AlHfLiPt (#216) | GGA-PBEsol | lowest optical phonon at the zone centre (negative if imaginary) 154.6 cm⁻¹ | mean electronic relative permittivity 16.36 | long-wavelength refractive index (mean over directions) 4.045 | birefringence (extraordinary less ordinary index) 0.000